r2SCAN predicts that hexagonal Ag2AsCs4P in P-6m2 (on the lattice of Cs4Na2PAs) has a mean distance to the nearest neighbour of 3.379 Å and a mean distance from the Ag site to its 3 nearest neighbours of 3.094 Å.

r2SCAN gives cubic boron nitride (BN) in F-43m (+3% shear strain between [110] and [001]) a mean distance to the nearest neighbour of 1.544 Å, a shortest distance from N to its first shell of neighbours of 1.544 Å and a longest distance from N to its first shell of neighbours of 1.587 Å.

r2SCAN gives trigonal CHf2N5V4 in P3m1 (on the lattice of Hf2Ti4CN5) a mean distance to the nearest neighbour of 2.143 Å and a mean distance from the V site to its 6 nearest neighbours of 2.142 Å.

r2SCAN predicts that Ca2Rh3Pt2B4 in Fmmm (on the lattice of Ca2Rh3Co2B4) has a mean distance to the nearest neighbour of 2.217 Å and a mean distance from the Pt site to its 4 nearest neighbours of 2.086 Å.

r2SCAN gives hexagonal N3TiWZr in P-6 (on the lattice of TiNbWN3) a mean distance to the nearest neighbour of 2.159 Å and a mean distance from the Zr site to its 6 nearest neighbours of 2.249 Å.

HSE06 gives tetragonal GeO4Si in I-4 (on the lattice of SnSiO4) a mean distance to the nearest neighbour of 1.640 Å and a mean distance from the Ge site to its 4 nearest neighbours of 1.732 Å.

r2SCAN gives cubic AlIrMgZr in F-43m (on the lattice of MgZrIrIn) a mean distance to the nearest neighbour of 2.857 Å and a mean distance from the Al site to its 8 nearest neighbours of 2.857 Å.

r2SCAN gives A15 InNb3 (+1% biaxial strain in the (110) plane, other dimensions held) a mean distance to the nearest neighbour of 2.743 Å, a shortest distance from Nb to its first shell of neighbours of 2.656 Å and a longest distance from Nb to its first shell of neighbours of 3.294 Å.

PBEsol predicts that hexagonal AgCd3La2 in P-6m2 (on the lattice of La2AgIn3) has a mean distance to the nearest neighbour of 3.004 Å and a mean distance from the Cd site to its first shell of neighbours of 3.189 Å.

r2SCAN gives hexagonal MgMoN2 in P6_3/mmc (+2.25% shear strain between [0001] and [11-20]) a mean distance to the nearest neighbour of 2.111 Å, a shortest distance from N to its first shell of neighbours of 2.107 Å and a longest distance from N to its first shell of neighbours of 2.181 Å.

r2SCAN predicts that orthorhombic MoNiSi in Imma (on the lattice of MoNiGa) has a mean distance to the nearest neighbour of 2.509 Å and a mean distance from the Si site to its 6 nearest neighbours of 2.406 Å.

r2SCAN predicts that orthorhombic Al3AsP2 in Pmn2_1 (on the lattice of Ga3P2As) has a mean distance to the nearest neighbour of 2.375 Å and a mean distance from the Al site to its 4 nearest neighbours of 2.391 Å.

r²SCAN+rVV10 predicts that Hf2SSe3 in P-1 (on the lattice of Ti2SSe3) has a mean distance to the nearest neighbour of 2.549 Å and a mean distance from the Hf site to its 6 nearest neighbours of 2.587 Å.

r2SCAN gives rhombohedral AlGa3Mg2O8 in R-3m (+4.5% shear strain between [11-20] and [1-100]) a mean distance to the nearest neighbour of 1.948 Å, a shortest distance from Al to its first shell of neighbours of 1.928 Å and a longest distance from Al to its first shell of neighbours of 1.939 Å.

HSE06 predicts that orthorhombic Cu2O6SiSn in Pmm2 (+1.5% shear strain between [100] and [010]) (remark: not the ground state) has a mean distance to the nearest neighbour of 1.816 Å, a shortest distance from Si to its first shell of neighbours of 1.623 Å and a longest distance from Si to its first shell of neighbours of 1.682 Å.

HSE06 predicts that hexagonal AsRbZn in P6_3/mmc (on the lattice of KZnAs) has a mean distance to the nearest neighbour of 2.819 Å and a mean distance from the Rb site to its 12 nearest neighbours of 3.562 Å.

r2SCAN gives B1 zinc(II) oxide (+1.5% biaxial strain in the (110) plane, other dimensions held) a mean distance to the nearest neighbour of 2.155 Å, a shortest distance from O to its first shell of neighbours of 2.155 Å and a longest distance from O to its first shell of neighbours of 2.171 Å.

r2SCAN predicts that orthorhombic HfNi5 in Cmmm (on the lattice of HfPd5) has a mean distance to the nearest neighbour of 2.729 Å and a mean distance from the Ni site to its 12 nearest neighbours of 2.798 Å.

r2SCAN gives trigonal Mo2Zn in P-3m1 (on the lattice of Mo2Al) a mean distance to the nearest neighbour of 2.670 Å and a mean distance from the Zn site to its 14 nearest neighbours of 2.880 Å.

r2SCAN predicts that tetragonal LaNRu2Si2 in I4/mmm (+3% uniaxial strain along [110], other dimensions held) has a mean distance to the nearest neighbour of 2.143 Å, a shortest distance from Si to its first shell of neighbours of 1.747 Å and a longest distance from Si to its first shell of neighbours of 1.747 Å.

r2SCAN predicts that BaGeO in R-3m (on the lattice of BaGeF) has a mean distance to the nearest neighbour of 2.517 Å and a mean distance from the O site to its 7 nearest neighbours of 2.835 Å.

r2SCAN predicts that hexagonal Al3Pt2Sc in P6/mmm (on the lattice of YPt2Al3) has a mean distance to the nearest neighbour of 2.687 Å and a mean distance from the Sc site to its 18 nearest neighbours of 3.304 Å.

r2SCAN predicts that orthorhombic FO2Pt in C222_1 has a mean distance to the nearest neighbour of 1.662 Å and a mean distance from the Pt site to its 4 nearest neighbours of 1.984 Å.

r2SCAN predicts that Hg3Mg3S5Te in P3m1 (on the lattice of Cd3Mg3S5Te) has a mean distance to the nearest neighbour of 2.508 Å and a mean distance from the Hg site to its 4 nearest neighbours of 2.627 Å.

r2SCAN predicts that orthorhombic CuVZr in Imma (on the lattice of ZrVIr) has a mean distance to the nearest neighbour of 2.676 Å and a mean distance from the Cu site to its 12 nearest neighbours of 2.819 Å.

r2SCAN predicts that tetragonal Cu2GaInTe4 in I-42m (+1.5% biaxial strain in the (001) plane, other dimensions held) has a mean distance to the nearest neighbour of 2.645 Å, a shortest distance from Te to its first shell of neighbours of 2.604 Å and a longest distance from Te to its first shell of neighbours of 2.851 Å.

r2SCAN predicts that SrTa2S5O in Cm (+2% uniaxial strain along [001], other dimensions held) has a mean distance to the nearest neighbour of 2.289 Å, a shortest distance from S to its first shell of neighbours of 2.421 Å and a longest distance from S to its first shell of neighbours of 2.509 Å.

r2SCAN gives Bi2Sn3P6 in R3m (on the lattice of Bi2Sn3As6) a mean distance to the nearest neighbour of 2.728 Å and a mean distance from the P site to its first shell of neighbours of 2.832 Å.

r2SCAN gives Rb2Ag2TiSe4 in C222 (on the lattice of K2Ag2TiSe4) a mean distance to the nearest neighbour of 2.703 Å and a mean distance from the Rb site to its 18 nearest neighbours of 3.905 Å.

r2SCAN predicts that tetragonal beryllia (BeO) in I4/m (+4.5% biaxial strain in the (001) plane, other dimensions held) has a mean distance to the nearest neighbour of 1.646 Å, a shortest distance from O to its first shell of neighbours of 1.646 Å and a longest distance from O to its first shell of neighbours of 1.768 Å.

r2SCAN gives trigonal Mg2PbS3 in P-3m1 (+2% biaxial strain in the (0001) plane, other dimensions held) a mean distance to the nearest neighbour of 2.719 Å, a shortest distance from S to its first shell of neighbours of 2.662 Å and a longest distance from S to its first shell of neighbours of 2.971 Å.

r2SCAN predicts that Co8N in Fm-3m (+4.5% shear strain between [001] and [110]) has a mean distance to the nearest neighbour of 2.014 Å, a shortest distance from Co to its first shell of neighbours of 1.878 Å and a longest distance from Co to its first shell of neighbours of 2.591 Å.